We ran PET-MAD-S 1.6+D3(BJ) (machine-learned potential) on rhombohedral Sn₄CdHg₃Se₈ [R3m] and found that its average volume per atom is 30 Å³/atom.
When the (11-20) surface of PdNi6 [R-3m] (6.3 Å film) is calculated with DFT (LDA), the electron work function is 4.7 eV.
We ran DFT (r2SCAN) on the tetragonal AgAl₈ (001) surface [I4/mmm] (film 8.0 angstroms in thickness) and found that its electron work function is 4.5 eV.
We ran hybrid DFT (HSE06) on a neutral vacant Y site (next to 7 Ag and 1 Ga) in rhombohedral Y₄Ag₃Ga [R3̄m] (calculated in a cell of 32 atoms) and found that its density of states within about 0.4 eV of the Fermi energy is 0.572 states/eV per atom.
When a (101) slab of TaAu (film thickness ~12 Å, {111}-oriented with respect to the parent cubic axes) is calculated with DFT (r2SCAN), the density of states within about 0.2 eV of the Fermi energy is 0.680 states/eV per atom.
We ran hybrid DFT (HSE06) on a neutral Cs vacancy in CsLiMgS2 [C2/m] (30-atom cell, from the pure elements) (remark: doubtful: it includes the strain energy of another functional's geometry) and found that its formation energy is 4.0 eV.
When tetragonal In₂SbSe [P4/mmm] is calculated with MACE-MPA-0 (machine-learned potential), the formation energy per atom is -0.3 eV/atom.
When substitutional P on the Sb site (site 2 of 7) in trigonal Al₈AsSb₇ [P3m1] (sublattice concentration 1/21) is calculated with DD-r2SCANH, the calculated maximum gap around the Fermi energy is 1.207 eV and the calculated occupied-unoccupied gap is 1.207 eV.
We ran hybrid DFT (HSE06) on trigonal Ti₄V₂C₃N₃ [P3m1] and found that its density of states within about 0.4 eV of the Fermi energy is 0.321 states/eV per atom, its VRH shear modulus G is 220.9 GPa, its modulus of elasticity (Hill average) is 536.0 GPa, its elastic modulus C11 is 604.6 GPa, its elastic modulus C12 is 142.4 GPa and its elastic modulus C13 is 182.2 GPa.
We ran DFT (PBEsol) on monoclinic Zr₈Ir₅RhCo₂ [Cm] and found that its calculated band gap Eg is 0.0 eV.
When the trigonal plutonium(III) oxysulfide (112̄0) surface [P3̄m1] (film 7.6 angstroms in thickness) is calculated with PBEsol+SOC, the net spin moment is 1.8 μB/atom.
When substitutional Ti on the Ga site (site 1 of 3) in orthorhombic Ga₇AlAs₈ [Fmm2] (sublattice concentration 1/21) is calculated with PBEsol+DMFT, the max. long-lived d moment (PM state) is 1.012 Bohr magnetons and the largest instantaneous d-shell moment m_inst is 1.616 Bohr magnetons.